Calculated properties

Crystal	Space group	System	Functional	Remark	²⁷Al Fermi contact coupling A_iso [MHz]	²⁷Al anisotropic hyperfine constant b (A∥ = a + 2b) [MHz]
wurtzite AlN	P63mc	Be on Al's site next to interstitial H, charge -1, spin 1/2, about Cs symmetry, nucleus: Al with 4 N at 1.87 to 1.90 Å, 4.0 Å from the atom with the most spin	DD-PBE0 on HSE06 geometries	this charge is never the stable one; the isotropic part lacks core polarization	24.0	2.35
α-aluminium oxide	No. 167	pair made of a substitutional Zr impurity at the Al site and a substitutional Zr impurity at the Al site (Zr_Al–Zr_Al), charge +1, spin 1/2, about D3 symmetry, nucleus: Al with 6 O at 1.84 to 1.97 Å, 3.27 Å from the atom with the most spin, mean of 6 alike	r2SCAN on HSE06 geometries	the isotropic part lacks core polarization	0.68	0.30